Simulation summary

phonons alone in PBEsol, with the spins held in order, at 300 K predicts that Al₂GdPd₅ (I4/mmm, #139) has an electronic mean free path ℓ (300 K, phonon scattering only) of 24.3 nm and a resistivity due to electron-phonon scattering at 300 K of 10.29 uOhm cm. phonons alone in PBEsol, with the spins held in order, at 300 K gives P₂SU₃ (P-3m1, #164) (remark: relaxed again to a volume 11% smaller than its try's) an electronic mean free path ℓ (300 K, phonon scattering only) of 16.0 nm and a resistivity due to electron-phonon scattering at 300 K of 13.29 uOhm cm. phonons alone in PBEsol, with the spins held in order, at 300 K predicts that AlFeZr (Amm2, #38) has an electronic mean free path ℓ (300 K, phonon scattering only) of 1.7 nm and a resistivity due to electron-phonon scattering at 300 K of 136.03 uOhm cm. phonons alone in PBEsol, with the spins held in order, at 300 K predicts that Fe₃Zn₅ (Cmmm, #65) has an electronic mean free path ℓ (300 K, phonon scattering only) of 19.0 nm and a resistivity due to electron-phonon scattering at 300 K of 8.57 uOhm cm. phonons alone in PBEsol, with the spins held in order, at 300 K predicts that Co₅Fe (Cmmm, #65) has an electronic mean free path ℓ (300 K, phonon scattering only) of 60.2 nm and a resistivity due to electron-phonon scattering at 300 K of 2.66 uOhm cm. phonons alone in PBEsol, with the spins held in order, at 300 K predicts that Fe₁₄GaMn (Cmmm, #65) has an electronic mean free path ℓ (300 K, phonon scattering only) of 4.8 nm and a resistivity due to electron-phonon scattering at 300 K of 29.51 uOhm cm. phonons alone in PBEsol, with the spins held in order, at 300 K predicts that Co₂FeSi (Fm-3m, #225) has an electronic mean free path ℓ (300 K, phonon scattering only) of 17.1 nm and a resistivity due to electron-phonon scattering at 300 K of 7.02 uOhm cm. phonons alone in PBEsol, with the spins held in order, at 300 K predicts that Ge₂Mn₂Th (I4/mmm, #139) (remark: relaxed again to a volume 8% smaller than its try's) has an electronic mean free path ℓ (300 K, phonon scattering only) of 3.9 nm and a resistivity due to electron-phonon scattering at 300 K of 68.22 uOhm cm.